Calculated properties

formula & space group & system & method & mean outward shift of the defect site's first shell of neighbours [Å] & largest shift of a host atom [Å] \\
\hline
tetragonal ordered W₀.₅Mo₀.₅O₃ & P4cc & neutral tungsten monovacancy (VW), 32-atom host supercell & PBEsol & -0.013 & 0.197 \\
cubic CoFe & Pm3̄m & neutral iron antisite on the cobalt site (FeCo), 32-atom host supercell & PBEsol & -0.002 & 0.005 \\
trigonal FeCoNi & P3m1 & neutral iron monovacancy (VFe), 27-atom supercell at +1.5% (0001) epitaxial strain & PBE & -0.032 & 0.059 \\
Ge3Si3N8 & Pm & neutral Ge vacancy (site 2 of 3), 42-atom cell & PBE & 0.044 & 0.204 \\
wurtzite ZnO & P63mc & neutral O vacancy, 36-atom cell & PBE & -0.185 & 0.222 \\
MgCd2ZnS4 & Pm & neutral S vacancy (next to 3 Cd and 1 Mg), 32-atom cell & r2SCAN & -0.136 & 1.141 \\
SbFeO3 & R3m & neutral Fe vacancy, 30-atom cell & PBEsol & 0.175 & 0.268 \\
cubic LiPd₂Sn & Fm3̄m & neutral palladium monovacancy (VPd), 32-atom host supercell & r2SCAN & -0.089 & 0.123 \\
InAlN2 & Pmc21 & neutral In vacancy, 32-atom cell & PBE & 0.173 & 0.252 \\
orthorhombic Sr₃CaHF₇ & Amm2 & neutral fluorine monovacancy (VF) (site 4 of 5), 24-atom host supercell & PBEsol & 0.007 & 0.075 \\
trigonal GaAl₂N₃ & P3m1 & neutral nitrogen monovacancy (VN) (next to 1 Al and 3 Ga), 24-atom host supercell & PBEsol & -0.068 & 0.080 \\
trigonal Hf₂TiCN₂ & P3m1 & neutral hafnium monovacancy (VHf) (next to 3 C and 3 N), 24-atom host supercell & PBE & 0.085 & 0.110 \\